Compound	System	Method	Remark	Reaction energy (each species adsorbed separately) [eV]
the reaction Ru(cymene)* → Ru* + cymene* on Ru(0001)	cymene: p-cymene	rev-vdW-DF2	this method puts whole depositions too far uphill	-0.30
CH3C(O)CHCHCHCH* dissociation to CH3C(O)CHCCHCH* + H* at the (111) surface of iridium	-	r²SCAN+rVV10//rev-vdW-DF2	not checked against measurements	-0.42